LaRhCuGaSn (space group P4/nmm), 119Sn Mössbauer spectroscopy / r2SCAN meta-GGA / Sn isomer shift δ (vs. CaSnO3 or SnO2): 1.66 mm/s / Sn quadrupole splitting: 0.76 mm/s / Sn-site Vzz: -9.18 ×10²¹ V/m² / EFG asymmetry parameter η at the Sn site: 0.00
Ca2SnBiN (space group P4/mmm), 119Sn Mössbauer spectrum / r2SCAN meta-GGA / Sn isomer shift δ (vs. CaSnO3 or SnO2): 2.59 mm/s / Sn quadrupole splitting: 0.23 mm/s / Sn-site Vzz: -2.78 ×10²¹ V/m² / EFG asymmetry parameter η at the Sn site: 0.00
EuAg2SnSe4 (space group I222), 119Sn Mössbauer spectroscopy / r2SCAN+rVV10 / Sn isomer shift δ (vs. CaSnO3 or SnO2): 1.65 mm/s / Sn quadrupole splitting: -0.11 mm/s / Sn-site Vzz: 1.30 ×10²¹ V/m² / EFG asymmetry parameter η at the Sn site: 0.45
Zn2Ga2Sn (space group I4/mmm), 119Sn Mössbauer spectrum / r2SCAN meta-GGA / Sn isomer shift δ (vs. CaSnO3 or SnO2): 3.07 mm/s / Sn quadrupole splitting: -0.38 mm/s / Sn-site Vzz: 4.53 ×10²¹ V/m² / EFG asymmetry parameter η at the Sn site: 0.00
Sr2Cu3SnGe4 (space group P-4m2), 119Sn Mössbauer spectrum / r2SCAN meta-GGA / Sn isomer shift δ (vs. CaSnO3 or SnO2): 1.86 mm/s / Sn quadrupole splitting: 0.71 mm/s / Sn-site Vzz: -8.52 ×10²¹ V/m² / EFG asymmetry parameter η at the Sn site: 0.00
Cu2NiSn3S8 (space group R-3m), 119Sn Mössbauer spectrum / r2SCAN meta-GGA / Sn isomer shift δ (vs. CaSnO3 or SnO2): 1.31 mm/s / Sn quadrupole splitting: -0.40 mm/s / Sn-site Vzz: 4.63 ×10²¹ V/m²
TlLaSnBr6 (space group P-31c), 119Sn Mössbauer spectroscopy / r2SCAN+rVV10 / Sn isomer shift δ (vs. CaSnO3 or SnO2): 4.22 mm/s / Sn quadrupole splitting: -0.04 mm/s / Sn-site Vzz: 0.45 ×10²¹ V/m² / EFG asymmetry parameter η at the Sn site: 0.00
ordered Sn0.5Ge0.5Te (space group Pnma), 119Sn Mössbauer spectroscopy / r2SCAN+rVV10 / Sn isomer shift δ (vs. CaSnO3 or SnO2): 3.21 mm/s / Sn quadrupole splitting: 0.81 mm/s / Sn-site Vzz: -8.87 ×10²¹ V/m² / EFG asymmetry parameter η at the Sn site: 0.82